DFT results

Compound & Symmetry & Functional & Fermi energy range ΔE_F between the two doping limits [eV] \\
\hline
Mg₅SeTe₄ & I4̄, no. 82 & derived from HSE06, and from the study of doping limits (r²SCAN+rVV10, against HSE06's band edges) & 3.07 \\